Calculated properties

When the (1 0 0) orthorhombic Ag7 Cu1 surface (Cmmm) (d_slab = 7.8 Å) is calculated with DFT (r2SCAN), the surface energy is 1.1 J/m2.
We ran DFT (r2SCAN) on the (1 1 0) orthorhombic Ga4 Pt1 Y1 surface (Cmcm) (d_slab = 4.1 Å) and found that its surface energy is 1.2 J/m2.
We ran PET-MAD-S 1.6 (machine-learned potential) on the (0 0 1) tetragonal In4 Rh1 surface (P4/mmm) (d_slab = 17.9 Å) and found that its surface energy is 0.6 J/m2.
We ran DFT (PBEsol) on the (1 0 0) monoclinic Ag4 Au3 Mg2 surface (C2/m) (d_slab = 8.7 Å) and found that its surface energy is 1.2 J/m2.
We ran vdW-DF3-opt2 on the (11-20) rhombohedral In5 N1 P4 surface (R3m) (d_slab = 8.1 Å) (remark: doubtful: it includes the strain energy of another functional's geometry) and found that its surface energy is 0.6 J/m2.
We ran DFT (LDA) on the (11-20) rhombohedral Ni1 Ru1 Si3 W1 surface (R3m) (d_slab = 7.8 Å) (remark: doubtful: it includes the strain energy of another functional's geometry) and found that its surface energy is 2.0 J/m2.
When the (1 1 0) tetragonal Cs3 F1 H2 surface (I4/mmm) (d_slab = 9.2 Å) is calculated with hybrid DFT (HSE06), the surface energy is 0.1 J/m2.
When the (1 0 0) tetragonal Ba1 Fe1 P1 surface (P4/nmm) (d_slab = 17.1 Å) is calculated with DFT (PBEsol), the surface energy is 1.1 J/m2.
When the (1 0 1) tetragonal Fe2 Ge2 Th1 surface (I4/mmm) (d_slab = 11.3 Å) is calculated with MACE-MPA-0 (machine-learned potential), the surface energy is 1.4 J/m2.
When the (1 1 0) monoclinic Mg2 Mn1 S6 Sc2 surface (C2/m) (d_slab = 5.2 Å) is calculated with hybrid DFT (HSE06), the surface energy is 0.8 J/m2.
We ran hybrid DFT (HSE06) on the (100) surface of Pt8Ge (I4/mmm) (8.3 Å film) (remark: doubtful: it includes the strain energy of another functional's geometry) and found that its surface energy is 1.8 J/m2.
We ran PET-OMat-S (machine-learned potential) on the (11-20) hexagonal Co2 Ir1 Ni1 surface (P-6m2) (d_slab = 6.5 Å) and found that its surface energy is 2.5 J/m2.
When the (1 0 0) tetragonal Ag1 Ti2 surface (I4/mmm) (d_slab = 5.8 Å) is calculated with PET-MAD-S 1.6 (machine-learned potential), the surface energy is 2.0 J/m2.
When the (0 1 0) monoclinic ordered InAs0.2Sb0.8 surface (Cm) (d_slab = 9.1 Å) is calculated with DFT (r2SCAN), the surface energy is 0.4 J/m2.
We ran hybrid DFT (HSE06) on the (11-20) trigonal Hg2 S3 Te1 Zn2 surface (P3m1) (d_slab = 6.1 Å) (remark: doubtful: it includes the strain energy of another functional's geometry) and found that its surface energy is 0.1 J/m2.
When the (0 0 1) tetragonal Ga2 Ti1 surface (I4_1/amd) (d_slab = 12.1 Å) is calculated with PET-MAD-S 1.6 (machine-learned potential), the surface energy is 1.6 J/m2.
When the (010) surface of Y3Au2Zn3 (Cmcm) (10.3 Å film) is calculated with r²SCAN+SOC (remark: doubtful: it includes the strain energy of another functional's geometry), the surface energy is 1.0 J/m2.
We ran DFT (PBEsol) on the (10-10) surface of Ti4Ru (R-3m) (5.1 Å film) and found that its surface energy is 2.5 J/m2.
When the (0 1 0) orthorhombic Hg1 S1 Te3 Zn3 surface (Amm2) (d_slab = 21.2 Å) is calculated with r²SCAN+rVV10, the surface energy is 0.5 J/m2.
When the (100) surface of SrSbO2Cl (Cmcm) (5.6 Å film) is calculated with DFT (PBEsol), the surface energy is 0.8 J/m2.
When the (1 1 0) tetragonal Mo1 V1 surface (P4/nmm) (d_slab = 10.8 Å) is calculated with DFT (PBEsol), the surface energy is 3.0 J/m2.
We ran r²SCAN+SOC on the (11-20) hexagonal B4 Hf1 Ta1 surface (P6/mmm) (d_slab = 4.7 Å) and found that its surface energy is 3.2 J/m2.
When the (101) surface of BaYCo4P4 (P4/mmm) (10.6 Å film) is calculated with DFT (r2SCAN), the surface energy is 1.2 J/m2.
When the (0 1 0) orthorhombic Al5 Co6 Ga1 surface (Cmmm) (d_slab = 12.0 Å) is calculated with r²SCAN+rVV10, the surface energy is 2.6 J/m2.